First-principles data

mTASK gives C6H5ClN2O2 in Pc (pressurized to 2 GPa) a calculated minimum direct band gap of 2.044 eV.
GW (G₀W₀@r²SCAN) gives Sn3Br2I4 in P-3m1 (at 4 GPa) a calculated minimum direct band gap of 2.149 eV.
hybrid DFT (HSE06) gives HfZrSi2C4 in P3m1 ((0001) biaxial strain, ε∥ = +4.5%, ε⊥ = 0) a calculated minimum direct band gap of 1.811 eV and a median photon energy of the optical transitions of 5.121 eV.
hybrid DFT (HSE06) predicts that Zn2GaBiO6 in R3 has a calculated minimum direct band gap of 1.975 eV.
evGW0@PBEsol predicts that ordered Ba0.25Sr0.75O2 in Fmmm has a calculated minimum direct band gap of 5.203 eV.
HSE06+D3 gives BiSbSe3 in C2/m a calculated minimum direct band gap of 1.162 eV.
hybrid DFT (HSE06) gives GaSc3N4 in C2/m a calculated minimum direct band gap of 2.377 eV.
hybrid DFT (HSE06) gives K2LiAs in Cmcm a calculated minimum direct band gap of 1.511 eV.
MS-PBEl gives Ge7Si5 in Pm a calculated minimum direct band gap of 0.888 eV.
GW (G₀W₀@PBEsol) gives C14H8Se2 in P2_1/c (lattice fixed to that of C14H8S2) a calculated minimum direct band gap of 3.781 eV.
HISS gives Ba2Al3InO8 in P3 (on the lattice of Ba2Al3GaO8) a calculated minimum direct band gap of 5.581 eV.
hybrid DFT (HSE06) gives Cs4Li3AgTi2Te8 in C2 (ε_biax = -2% in the (001) plane) a calculated minimum direct band gap of 2.216 eV.